{"compound": "gas-phase dissociation Si(GeH3)(OMe)3 → Si(OMe)3 + GeH3", "method": "r2SCAN-D4//ωB97X-D3(BJ)", "remark": "not checked against measurements", "dissociation energy at 0 K [eV]": 3.08}